Simulation summary

MoSi$_{4}$C$_{5}$ (space group #160) was studied in GFN1-xTB (tight binding), where its bulk modulus equals 173 GPa.
The (100) surface of Co2GeSi (space group P21) (4.5 Å film) was studied in PET-OMat-S (machine-learned potential), where its surface energy equals 1.41 J/m2.
A neutral hydrogen interstitial defect in ordered WSe$_{0.5}$Te$_{1.5}$ (space group #6) (24 atoms per supercell) was studied in r2SCAN+D3(BJ), where its density of states within about 0.4 eV of the Fermi level equals 0.258 states/eV per atom.
FeCo$_{8}$Se$_{6}$S$_{2}$ (space group #139) was studied in PET-OMat-S (machine-learned potential) (remark: doubtful: the cell and its end members may not have kept one structure), where its energy of mixing from FeCo8S8 and FeCo8Se8 in the Fm-3m structure equals 4.719 meV/atom.
A neutral missing gallium atom (site 1 of 2) in ordered Sc$_{0.25}$Ga$_{0.5}$Al$_{0.25}$N (space group #156) (32 atoms per supercell) was studied in HSE06 (remark: doubtful), where its calculated widest gap near the Fermi level equals 1.538 eV, its calculated gap between filled and empty levels equals 1.538 eV and its net spin moment of the cell equals 3 μB.
A thin (111)-oriented layer of lutetium dihydride (LuH$_{2}$) (ca. 14 Å thick, outermost hydrogen exchanged for iodine) was studied in PBE, where its density of states within about 0.2 eV of the Fermi level equals 0.151 states/eV per atom.
A nanosheet of ordered W$_{0.5}$Mo$_{0.5}$Te$_{2}$ (space group #12) (number of layers: 2) was studied in LDA, where its electron affinity equals 4.03 eV.
Antimony replacing tellurium (site 1 of 4) in ordered W$_{0.75}$Mo$_{0.25}$SeTe (space group #8) (25% Sb-doped) was studied in PBE+D3(BJ), where its lattice constant a equals 27.62 Å, its lattice constant b equals 3.348 Å, its lattice constant c equals 5.808 Å, its mean distance from the doped site to its 3 nearest neighbours equals 2.790 Å and its change in volume per atom equals -1.024 %.